Crystal  Space group  Functional  Formation energy from the elements [eV per atom]  measured
calcite-type CrBO3  -  DFT-r2SCAN  -2.52  -
Ti3PtN  R-3c  DFT-r2SCAN  -1.36  -
niccolite (NiAs)  -  DFT-r2SCAN  -0.30  formation enthalpy = -73.3 kJ/mol, or -0.38 eV/atom (298.15 K)
Al27P26N  F-43m  B3LYP  -0.95  -
VSe5  C2/m  r2SCAN+rVV10  -0.22  -
Ca3Mg2Cu2P4  P-3m1  DFT-r2SCAN  -1.05  -
Ba4As3  I-43d  r2SCAN+rVV10  -1.32  -
Ti4CN3  Pm-3m  DFT-r2SCAN  -1.73  -